Computed values

compound, symmetry, case, method, result
Ta4Cr3C7, R3, "F substituting for C (site 3 of 3), 7.14% F", PBEsol+DMFT, max. long-lived d moment (PM state) 1.685 μB; largest unscreened (instantaneous) d-shell local moment 2.439 μB
InAl₃BAs₅ (112̄0), #160, 7.9 Å film, DFT-PBEsol, ionization energy 5.13 eV